{"compound": "monoclinic zirconium dioxide", "space_group": "P21/c", "system": "Pt_Zr defect, charge -1, spin 1/2, about C1 symmetry, nucleus: Pt with 6 O at 1.98 to 2.29 Å, part of the defect and with the most spin", "method": "PBEsol on HSE06 geometries", "remark": "transition-metal guests' couplings missed their lab check; this charge is never the stable one; much of the isotropic part may be the PAW potential's error; the orbital term is left out, and may be large", "isotropic ¹⁹⁵Pt hyperfine coupling a [MHz]": 553}